At the r2SCAN+rVV10 level, monoclinic (P21/c) Hf0.5Zr0.5O2 with Sc on 6.25% of the cation sites and compensating vacancies on 1.56% of the O sites (clamped to the polar phase's (111) plane at -2% biaxial strain, in its own lowest orientation, one quasi-random Hf15Zr15Sc2O63 cell) (remark: the monoclinic phase is strongly distorted) shows a mean Bader charge of Sc of 2.12 e, a mean Bader charge of Hf of 2.72 e, a mean Bader charge of Zr of 2.69 e and a mean Bader charge of O of -1.35 e.

At the r2SCAN+rVV10 level, (Zn, O)-codoped zb-GaN (Zn on 2.08% of cation sites, O on 2.08% of anion sites) (fully relaxed, single Ga47ZnN47O SQS) shows an effective coordination number of O of 3.8 and a mean bond length of O of 1.994 Å.